Computed values

wurtzite gallium mononitride (P6_3mc), (Mn_Ga–Sn_Ga) defect complex, charge +1, spin 2, about C1 symmetry, nucleus: Ga with 4 N at 1.94 to 1.95 Å, 3.11 Å from the atom with the most spin by r2SCAN on HSE06 geometries (remark: the isotropic part lacks core polarization; in a test radical the isotropic part was over 25% off the all-electron value) => ⁶⁹Ga isotropic hyperfine coupling 17.1 MHz, axial hyperfine coupling constant b of ⁶⁹Ga (with A∥ = a + 2b) 0.98 MHz
beta-gallium sesquioxide, C_i defect, charge +1, spin 1/2, about C1 symmetry, nucleus: Ga with 6 O at 1.92 to 2.14 Å, 4.58 Å from the atom with the most spin by DD-PBE0 on HSE06 geometries (remark: this charge is never the stable one; the isotropic part lacks core polarization) => ⁶⁹Ga isotropic hyperfine coupling 48.7 MHz, axial hyperfine coupling constant b of ⁶⁹Ga (with A∥ = a + 2b) 1.79 MHz
zincblende gallium monophosphide (F-43m), (Si_Ga–V_P) defect complex, charge -1, spin 1/2, about C1 symmetry, nucleus: Ga with 4 P at 2.35 to 2.37 Å, 4.0 Å from the atom with the most spin by HSE06 (remark: a lower, rearranged state exists; the isotropic part lacks core polarization) => ⁶⁹Ga isotropic hyperfine coupling 102 MHz, axial hyperfine coupling constant b of ⁶⁹Ga (with A∥ = a + 2b) 6.24 MHz
zincblende gallium monoarsenide, Au_Ga defect, charge +1, spin 3/2, about C3v symmetry, nucleus: Ga with 4 As at 2.45 to 2.47 Å, 4.04 Å from the atom with the most spin, mean of 3 alike by HSE06 (remark: the ground state is unsure; the isotropic part lacks core polarization) => ⁶⁹Ga isotropic hyperfine coupling -9.38 MHz, axial hyperfine coupling constant b of ⁶⁹Ga (with A∥ = a + 2b) 1.95 MHz